First-principles data

According to hybrid DFT (HSE06), BaSrCaMoO6 in F-43m has an energy of formation of -2.68 eV per atom.

At the DFT (PBEsol) level, CsCl-type MnRh ((110) biaxial strain, ε = +0.8%) shows a density of states within about 0.2 eV of the Fermi level of 0.773 states/eV per atom, a mean Fermi velocity of 4.054 10⁵ m/s, a spin polarisation near the Fermi level of 77.43 %, a largest spin moment on one atom of 3.445 μB, an energy relative to the unstrained cell of 2.098 meV/atom and a mean in-plane stress, positive in tension of 3.016 GPa. Measurements on unstrained MnRh (tetragonal CuAu (L1_0) type, P4/mmm) find an ordered moment of 2.3 μB (for Mn, 77 K, neutron diffraction).

At the hybrid DFT (HSE06) level, Al3B2P3As2 in R3m (-1.5% biaxial strain in the (0001) plane) shows a calculated smallest direct gap of 1.411 eV, an energy relative to the unstrained cell of 5.385 meV/atom and a mean in-plane stress, positive in tension of -3.325 GPa.

At the r²SCAN+D3(BJ) level, gamma-InSe in R3m (-2% biaxial strain in the (0001) plane) shows a strain normal to the (0001) plane of 1.480 %.

At the SOGGA11 level, WSe₃ in Pm3̄m ((001) biaxial strain, ε = +0.8%) (remark: doubtful) shows an energy relative to the unstrained cell of 1.784 meV/atom.

At the DFT (r2SCAN) level, Hg₂SnPbP₄ in I4̄ shows a lowest optical phonon at the zone centre (negative if imaginary) of 33.51 cm⁻¹.

At the DFT (PBEsol) level, Mg₉InSn₂ in P4/mmm shows a volume of 22.0 Å³ per atom.

According to N12, MgRh₂In in Fm3̄m has a volume of 15.5 Å³ per atom.

According to PET-OMAD-S (machine-learned potential), Sc₅Ga₃N₈ in Immm (remark: without LO-TO splitting) has a top optical phonon of 651 cm⁻¹.

According to DFT (PBEsol), Zn₂SnS₄ in I4̄2m has a hole mass (harmonic mean over directions) of 0.511 m_e, a shear modulus (Hill average) of 23.81 GPa, a Young's modulus (Hill average) of 59.45 GPa, an elastic constant C11 of 54.99 GPa, an elastic constant C12 of 27.53 GPa and an elastic constant C13 of 31.71 GPa.

According to hybrid DFT (HSE06), K₂NaLiSSe in Pmm2 has a calculated band gap of 3.49 eV.

At the DFT-LDA level, bunsenite (NiO) (remark: not the ground state) shows a net moment of 0.00 μB per atom.

At the DFT (PBEsol) level, CsH2N in Cm (+1% biaxial strain in the (100) plane) shows a calculated smallest direct gap of 1.962 eV.

According to LAK, Pt₄GaSi in P4/mmm has an energy of formation of -0.71 eV per atom.

According to DD-r²SCANH, GeBi2Te4 in R-3m has a calculated smallest direct gap of 1.005 eV. As measured, GeBi2Te4 (R-3m) has a band gap of 0.2 eV (0 K).

At the r²SCAN+D3(BJ) level, NbTe₂Br₂ in P1̄ ((001) biaxial strain, ε = +1.5%) shows a volume of 30.1 Å³ per atom.